Relaxed structures from a DFT study of Cu on Si's site at the Si core of the 90° Shockley partial in SiC (F-43m)

They can include metastable forms and reference structures, such as a clean host or a free molecule. Learned potentials proposed many of the starting structures, and made any amorphous part.

The defect in the dipole's cell (C288CuSi287, charge -1), relaxed in r2SCAN:
576
Lattice="15.0888 -15.1411 0.0158 16.9147 15.1411 -0.0209 0 0 12.3218" pbc="T T T"
C 15.715 -12.928 0.013
Si 17.465 -12.286 0.017
C 12.055 -10.417 0.012
C 17.397 -10.399 0.01
Si 13.838 -9.78 0.011
C 8.442 -7.883 0.019
C 13.824 -7.888 0.007
Si 15.608 -7.255 0.006
Si 10.242 -7.24 0.006
C 15.644 -5.366 0.003
C 20.927 -5.378 0.003
Si 22.699 -4.783 0.019
Si 6.615 -4.684 0.015
C 22.752 -2.897 0.021
C 27.847 -2.915 0.006
C 6.556 -2.784 0.013
Si 2.886 -2.194 0.016
C 2.631 -0.308 0.039
Si 0.822 0.321 0.008
Si 6.117 0.386 0.048
C 27.268 2.157 0.006
C 5.885 2.267 -0.004
Si 29.046 2.829 -0.005
C 18.146 4.733 -0.003
C 23.546 4.682 0.029
C 12.85 4.758 -0.004
Si 25.35 5.331 0.006
Si 14.611 5.368 -0.004
Si 19.943 5.355 0.003
C 9.338 7.25 -0.006
C 14.632 7.253 0.002
C 19.966 7.255 0.002
Si 11.103 7.853 0.015
Si 16.396 7.885 -0.003
Si 21.757 7.892 0.008
C 11.082 9.718 0.044
C 16.365 9.774 -0.005
C 21.739 9.797 -0.001
Si 12.828 10.355 0.004
Si 18.13 10.409 -0.006
C 18.038 12.3 -0.012
Si 14.473 12.907 -0.017
Cu 10.823 0.445 0.063
Si 23.539 2.757 0.064
Si 24.523 -2.322 0.169
C 25.057 -0.498 0.606
C 26.592 -0.493 1.316
Si 8.874 0.565 1.28
C 13.055 -12.937 1.548
C 20.032 -10.363 1.534
Si 16.508 -9.772 1.549
C 11.13 -7.892 1.549
C 16.492 -7.887 1.545
C 21.775 -7.876 1.537
Si 12.931 -7.257 1.548
Si 23.547 -7.29 1.547
Si 18.262 -7.25 1.543
C 12.967 -5.362 1.547
C 18.292 -5.369 1.541
Si 20.065 -4.752 1.542
Si 9.369 -4.67 1.519
Si 14.769 -4.731 1.543
C 20.148 -2.868 1.536
C 9.411 -2.757 1.471
C 14.875 -2.842 1.543
Si 11.322 -2.168 1.524
Si 16.687 -2.206 1.534
C 22.17 -0.38 1.486
C 16.925 -0.32 1.519
Si 13.406 0.314 1.517
Si 18.747 0.309 1.494
Si 30.179 0.311 1.513
C 3.267 2.229 1.539
C 13.607 2.209 1.521
C 18.95 2.198 1.523
C 8.432 2.344 1.497
Si 15.39 2.838 1.526
Si 20.785 2.804 1.53
Si 4.988 2.909 1.526
Si 10.2 2.944 1.504
C 15.481 4.731 1.535
C 20.84 4.709 1.541
C 26.242 4.665 1.54
C 10.207 4.808 1.547
Si 6.699 5.407 1.51
Si 11.977 5.376 1.537
Si 17.261 5.362 1.536
C 17.287 7.257 1.538
Si 13.744 7.87 1.543
Si 19.068 7.89 1.54
C 13.714 9.75 1.547
C 19.044 9.788 1.537
Si 15.463 10.394 1.536
Si 20.827 10.433 1.538
C 15.374 12.281 1.524
Si 17.114 12.929 1.526
C 16.894 14.821 1.521
Si 14.818 -12.297 1.553
C 14.74 -10.41 1.55
Si 11.131 -9.805 1.554
Si 7.543 -7.232 1.561
C 23.541 -5.44 1.556
C 7.549 -5.303 1.553
Si 25.291 -4.837 1.623
C 3.837 -2.809 1.559
Si 21.922 -2.27 1.55
Si 26.966 -2.329 1.554
Si 5.629 -2.14 1.574
C 11.667 -0.376 1.635
C 5.366 -0.25 1.623
Si 3.499 0.345 1.569
Si 26.268 2.727 1.552
Si 22.649 5.328 1.567
C 11.986 7.245 1.553
C 22.665 7.251 1.55
C 25.264 -2.993 1.713
C 24.381 2.108 1.656
Si 23.917 0.233 1.867
Si 8.605 -2.109 3.035
C 9.082 -0.279 2.953
C 19.541 -0.335 3.05
C 29.282 -0.337 3.013
Si 21.334 0.269 3.014
Si 27.404 0.264 2.964
Si 7.573 2.964 3.035
C 15.718 -12.929 3.092
Si 17.469 -12.287 3.097
C 12.051 -10.426 3.09
C 17.396 -10.404 3.089
Si 13.836 -9.786 3.089
Si 19.151 -9.759 3.084
C 8.44 -7.888 3.098
C 13.825 -7.894 3.087
C 19.131 -7.887 3.083
Si 15.608 -7.258 3.085
Si 20.895 -7.27 3.079
Si 10.237 -7.236 3.088
C 15.646 -5.37 3.081
C 20.903 -5.413 3.082
C 10.257 -5.316 3.078
Si 22.668 -4.842 3.089
Si 12.083 -4.718 3.092
Si 17.429 -4.735 3.08
Si 6.654 -4.64 3.098
C 22.675 -3.016 3.086
C 27.85 -2.902 3.101
C 12.16 -2.838 3.099
C 17.533 -2.849 3.074
C 6.648 -2.674 3.102
Si 2.875 -2.198 3.093
Si 14.004 -2.199 3.08
Si 19.321 -2.223 3.072
C 2.635 -0.307 3.091
C 14.25 -0.312 3.083
Si 0.831 0.322 3.073
Si 10.86 0.334 3.1
Si 16.07 0.319 3.067
C 11.002 2.235 3.058
C 16.265 2.208 3.065
C 21.652 2.157 3.093
C 27.244 2.162 3.065
C 5.818 2.359 3.081
Si 12.772 2.846 3.064
Si 18.069 2.837 3.065
Si 29.034 2.817 3.062
C 12.839 4.733 3.078
C 18.15 4.733 3.073
C 23.542 4.68 3.128
C 7.573 4.815 3.051
Si 25.35 5.326 3.088
Si 9.34 5.408 3.073
Si 14.608 5.357 3.076
Si 19.948 5.356 3.08
C 14.626 7.243 3.082
C 9.334 7.263 3.083
C 19.973 7.263 3.079
Si 11.105 7.848 3.098
Si 16.392 7.88 3.078
Si 21.769 7.904 3.086
C 11.091 9.702 3.127
C 16.361 9.77 3.076
C 21.762 9.827 3.079
Si 12.827 10.358 3.092
Si 18.126 10.406 3.074
C 18.031 12.296 3.066
Si 14.468 12.916 3.056
Si 6.019 0.51 3.236
Si 23.528 2.757 3.184
Si 24.356 -2.346 3.265
C 23.843 -0.512 3.73
Si 8.1 0.52 4.285
C 22.302 -0.499 4.4
C 26.735 -0.38 4.548
C 13.04 -12.941 4.624
Si 14.811 -12.304 4.631
C 14.736 -10.415 4.63
C 20.026 -10.36 4.636
Si 11.15 -9.784 4.632
Si 16.505 -9.776 4.629
C 11.141 -7.88 4.626
C 16.489 -7.891 4.626
C 21.774 -7.872 4.622
Si 12.938 -7.256 4.628
Si 18.258 -7.254 4.622
Si 23.544 -7.277 4.636
Si 7.543 -7.234 4.639
C 12.976 -5.368 4.625
C 18.287 -5.376 4.621
C 23.542 -5.422 4.643
C 7.55 -5.305 4.637
Si 20.058 -4.764 4.62
Si 9.368 -4.667 4.628
Si 14.774 -4.733 4.621
C 20.134 -2.89 4.616
C 3.809 -2.833 4.629
C 14.882 -2.844 4.614
C 9.403 -2.742 4.629
Si 21.904 -2.325 4.607
Si 26.961 -2.272 4.631
Si 11.301 -2.16 4.648
Si 16.69 -2.206 4.612
Si 5.579 -2.147 4.636
C 16.924 -0.319 4.604
Si 13.42 0.333 4.638
Si 18.729 0.314 4.592
Si 30.158 0.308 4.573
C 3.253 2.228 4.629
C 13.627 2.218 4.612
C 18.938 2.204 4.609
C 8.433 2.33 4.563
Si 15.41 2.842 4.609
Si 20.766 2.819 4.617
Si 26.338 2.806 4.638
Si 4.976 2.913 4.63
Si 10.193 2.903 4.593
C 15.487 4.733 4.616
C 20.834 4.719 4.625
C 26.278 4.709 4.623
C 10.21 4.772 4.607
Si 22.642 5.34 4.648
Si 6.695 5.408 4.598
Si 11.979 5.368 4.62
Si 17.266 5.362 4.615
C 11.984 7.237 4.635
C 17.286 7.254 4.618
C 22.662 7.257 4.631
Si 13.745 7.865 4.623
Si 19.067 7.885 4.619
C 13.717 9.742 4.626
C 19.037 9.779 4.615
Si 15.463 10.395 4.615
Si 20.816 10.42 4.617
C 15.373 12.286 4.603
Si 17.115 12.93 4.604
C 16.896 14.823 4.588
Si 25.3 -4.824 4.681
C 25.278 -2.972 4.738
C 5.164 -0.285 4.696
C 11.569 -0.273 4.705
Si 3.423 0.334 4.656
C 24.556 2.142 4.741
Si 24.988 0.26 4.953
C 7.823 -0.284 5.983
Si 21.507 0.261 6.043
Si 19.333 -2.219 6.147
Si 8.326 -2.138 6.104
C 14.296 -0.317 6.149
C 19.629 -0.336 6.093
C 29.366 -0.34 6.129
Si 16.087 0.32 6.142
Si 27.57 0.263 6.082
C 21.685 2.159 6.134
C 11.066 2.35 6.148
Si 18.071 2.841 6.15
Si 7.587 2.94 6.112
C 7.574 4.797 6.13
Si 9.342 5.39 6.145
C 18.034 12.298 6.149
Si 14.474 12.907 6.144
C 15.71 -12.929 6.175
Si 17.459 -12.286 6.179
C 12.055 -10.419 6.174
C 17.394 -10.399 6.172
Si 13.839 -9.784 6.173
Si 19.146 -9.741 6.167
C 8.442 -7.884 6.18
C 13.827 -7.893 6.169
C 19.135 -7.867 6.164
Si 15.609 -7.257 6.167
Si 10.243 -7.242 6.167
Si 20.903 -7.248 6.161
C 15.647 -5.368 6.163
C 20.925 -5.375 6.164
C 10.274 -5.333 6.155
Si 22.697 -4.78 6.18
Si 6.604 -4.695 6.176
Si 12.096 -4.721 6.162
Si 17.431 -4.733 6.16
C 22.752 -2.894 6.181
C 27.847 -2.916 6.167
C 6.527 -2.805 6.174
C 12.199 -2.833 6.157
C 17.537 -2.845 6.154
Si 2.879 -2.196 6.178
Si 14.034 -2.2 6.156
C 2.621 -0.309 6.204
Si 0.817 0.32 6.171
Si 6.054 0.36 6.194
C 16.272 2.211 6.151
C 27.268 2.157 6.167
C 5.872 2.257 6.152
Si 23.54 2.757 6.225
Si 29.046 2.827 6.157
Si 12.819 2.895 6.154
C 18.149 4.733 6.158
C 23.546 4.682 6.189
C 12.863 4.765 6.161
Si 25.35 5.331 6.167
Si 14.624 5.375 6.159
Si 19.944 5.354 6.164
C 9.336 7.248 6.154
C 14.634 7.255 6.163
C 19.965 7.253 6.163
Si 11.102 7.852 6.177
Si 16.398 7.886 6.159
Si 21.754 7.887 6.169
C 11.081 9.717 6.205
C 16.364 9.775 6.156
C 21.732 9.789 6.16
Si 12.828 10.355 6.164
Si 18.129 10.408 6.155
Si 24.522 -2.321 6.329
Si 10.916 0.5 6.295
C 25.057 -0.497 6.767
Si 8.824 0.51 7.34
C 26.592 -0.493 7.477
C 9.416 -2.734 7.614
C 22.168 -0.378 7.647
C 8.445 2.325 7.631
C 13.055 -12.937 7.711
Si 14.818 -12.298 7.716
C 14.74 -10.411 7.713
C 20.029 -10.366 7.694
Si 11.132 -9.806 7.715
Si 16.507 -9.773 7.712
C 11.131 -7.891 7.71
C 16.492 -7.887 7.707
C 21.772 -7.874 7.696
Si 12.933 -7.26 7.708
Si 23.543 -7.285 7.705
Si 7.545 -7.23 7.722
Si 18.261 -7.249 7.705
C 12.972 -5.366 7.704
C 18.291 -5.368 7.702
C 23.54 -5.437 7.715
C 7.553 -5.299 7.711
Si 9.373 -4.66 7.673
Si 14.773 -4.731 7.703
Si 20.065 -4.75 7.704
C 20.147 -2.865 7.697
C 3.829 -2.813 7.721
C 14.883 -2.841 7.7
Si 21.921 -2.268 7.711
Si 26.966 -2.329 7.715
Si 11.351 -2.152 7.685
Si 16.694 -2.204 7.693
Si 5.618 -2.145 7.738
C 11.764 -0.302 7.723
C 16.943 -0.318 7.675
Si 3.492 0.343 7.737
Si 13.505 0.323 7.709
Si 18.757 0.311 7.652
Si 30.18 0.311 7.677
C 3.261 2.227 7.7
C 13.644 2.219 7.693
C 18.956 2.2 7.684
Si 26.268 2.727 7.714
Si 15.418 2.847 7.696
Si 20.788 2.805 7.691
Si 4.984 2.903 7.684
Si 10.2 2.948 7.684
C 15.492 4.737 7.698
C 20.843 4.71 7.702
C 26.243 4.665 7.701
C 10.214 4.802 7.692
Si 22.651 5.329 7.728
Si 6.694 5.409 7.668
Si 11.985 5.38 7.701
Si 17.269 5.367 7.699
C 11.987 7.246 7.713
C 17.289 7.26 7.7
C 22.666 7.252 7.711
Si 13.746 7.872 7.705
Si 19.069 7.891 7.701
C 13.715 9.751 7.708
C 19.042 9.787 7.698
Si 15.464 10.395 7.697
Si 20.824 10.431 7.699
C 15.375 12.281 7.686
Si 17.115 12.93 7.688
C 16.896 14.821 7.688
Si 25.291 -4.836 7.783
C 5.344 -0.257 7.793
C 24.381 2.109 7.817
C 25.263 -2.992 7.874
Si 23.917 0.234 8.028
C 9.117 -0.273 9.056
Si 27.404 0.265 9.125
Si 19.152 -9.76 9.245
C 13.825 -7.893 9.248
C 19.132 -7.887 9.244
Si 15.608 -7.257 9.247
Si 20.895 -7.27 9.24
Si 10.238 -7.231 9.247
C 15.646 -5.368 9.243
C 20.902 -5.412 9.243
C 10.26 -5.309 9.233
Si 22.668 -4.842 9.25
Si 12.087 -4.71 9.241
Si 17.429 -4.733 9.242
C 22.674 -3.015 9.247
C 12.174 -2.83 9.241
C 17.533 -2.847 9.237
Si 14.023 -2.188 9.242
Si 19.321 -2.221 9.235
Si 8.622 -2.097 9.192
C 19.543 -0.333 9.214
C 29.282 -0.336 9.175
Si 0.837 0.322 9.242
Si 16.104 0.32 9.234
Si 21.335 0.27 9.177
C 11.009 2.242 9.209
C 16.28 2.211 9.234
C 27.244 2.163 9.226
C 5.824 2.35 9.234
Si 12.78 2.85 9.233
Si 18.077 2.84 9.231
Si 29.034 2.818 9.224
Si 7.575 2.96 9.175
C 12.842 4.737 9.238
C 18.155 4.736 9.236
C 7.574 4.815 9.198
Si 25.351 5.329 9.249
Si 9.338 5.415 9.224
Si 14.611 5.36 9.239
Si 19.951 5.358 9.242
C 14.628 7.246 9.243
C 9.332 7.268 9.233
C 19.976 7.265 9.241
Si 16.394 7.882 9.24
Si 21.771 7.906 9.247
C 16.362 9.771 9.237
C 21.766 9.83 9.239
Si 18.128 10.407 9.236
C 18.033 12.297 9.229
Si 14.468 12.916 9.218
C 15.721 -12.929 9.256
Si 17.471 -12.288 9.26
C 12.051 -10.425 9.252
C 17.397 -10.404 9.252
Si 13.836 -9.785 9.251
C 8.442 -7.885 9.259
Si 6.659 -4.635 9.258
C 27.85 -2.901 9.262
C 6.654 -2.67 9.258
Si 2.879 -2.198 9.257
C 2.646 -0.306 9.267
C 14.321 -0.309 9.251
Si 10.908 0.339 9.25
C 21.654 2.158 9.255
Si 23.528 2.758 9.346
C 23.543 4.682 9.29
Si 11.105 7.85 9.259
C 11.091 9.704 9.287
Si 12.827 10.359 9.254
Si 24.356 -2.346 9.426
Si 6.052 0.502 9.391
C 23.842 -0.511 9.891
Si 8.17 0.533 10.421
C 22.302 -0.499 10.563
C 26.735 -0.379 10.709
Si 30.158 0.308 10.735
C 8.424 2.349 10.702
C 10.201 4.794 10.744
C 13.041 -12.94 10.786
Si 14.813 -12.303 10.793
C 14.737 -10.413 10.792
C 20.033 -10.362 10.795
Si 11.15 -9.782 10.792
Si 16.506 -9.775 10.791
C 11.14 -7.877 10.786
C 16.489 -7.889 10.788
C 21.777 -7.874 10.781
Si 12.937 -7.25 10.787
Si 18.259 -7.254 10.784
Si 23.547 -7.279 10.795
Si 7.545 -7.229 10.8
C 12.973 -5.36 10.781
C 18.286 -5.375 10.783
C 23.543 -5.423 10.802
C 7.555 -5.299 10.797
Si 20.059 -4.764 10.782
Si 25.301 -4.824 10.842
Si 9.376 -4.657 10.786
Si 14.772 -4.729 10.782
C 20.134 -2.89 10.778
C 3.823 -2.826 10.791
C 14.882 -2.842 10.78
C 9.422 -2.736 10.783
Si 21.904 -2.326 10.769
Si 26.961 -2.272 10.792
Si 16.69 -2.203 10.778
Si 5.6 -2.144 10.799
Si 11.332 -2.126 10.806
C 11.671 -0.313 10.755
C 16.933 -0.318 10.778
Si 3.455 0.337 10.825
Si 13.417 0.32 10.786
Si 18.732 0.315 10.761
C 3.265 2.228 10.791
C 13.622 2.214 10.773
C 18.941 2.205 10.775
Si 15.4 2.84 10.773
Si 20.767 2.82 10.78
Si 26.338 2.807 10.799
Si 4.989 2.911 10.787
Si 10.184 2.915 10.751
C 15.486 4.733 10.777
C 20.835 4.721 10.787
C 26.278 4.71 10.784
Si 22.644 5.342 10.81
Si 6.702 5.405 10.755
Si 11.971 5.37 10.779
Si 17.265 5.362 10.777
C 11.985 7.241 10.794
C 17.288 7.256 10.779
C 22.664 7.26 10.792
Si 13.744 7.866 10.785
Si 19.068 7.887 10.781
C 13.717 9.743 10.787
C 19.042 9.783 10.776
Si 15.464 10.396 10.776
Si 20.823 10.425 10.778
C 15.374 12.287 10.764
Si 17.116 12.931 10.766
C 16.896 14.823 10.751
C 25.278 -2.971 10.899
C 5.22 -0.278 10.876
C 24.556 2.142 10.902
Si 24.987 0.26 11.114
C 7.987 -0.25 12.174
Si 21.506 0.26 12.207
Si 27.569 0.264 12.243
Si 19.151 -9.741 12.326
C 19.137 -7.868 12.324
Si 20.907 -7.251 12.322
C 10.272 -5.333 12.316
Si 12.092 -4.715 12.322
Si 17.429 -4.733 12.322
C 12.195 -2.838 12.322
C 17.535 -2.845 12.318
Si 14.02 -2.198 12.32
Si 19.331 -2.22 12.31
Si 8.377 -2.133 12.272
C 14.277 -0.319 12.317
C 19.629 -0.337 12.26
C 29.364 -0.34 12.289
Si 16.067 0.317 12.309
C 16.263 2.208 12.313
C 21.685 2.159 12.296
C 10.985 2.416 12.283
Si 18.063 2.839 12.312
Si 7.599 2.946 12.269
Si 12.754 2.87 12.3
C 7.581 4.8 12.292
Si 9.35 5.39 12.303
